Calculated properties

formula & symmetry & case & functional & result \\
\hline
tin monosulfide & - & freestanding sheet & LDA & calculated minimum direct band gap 1.248 eV \\
GeSi$_7$ & P$\bar{4}$3m & [111] axis strained uniaxially by +2% & PBE & lattice parameter a 5.524 Å; density 2.653 g/cm^3; average nearest-neighbor distance ⟨d$_{NN}$⟩ 2.381 Å; distance from germanium to the closest atom in its first coordination shell 2.414 Å; maximum distance from Ge to its first-shell neighbors 2.439 Å; average transverse strain -0.314 % \\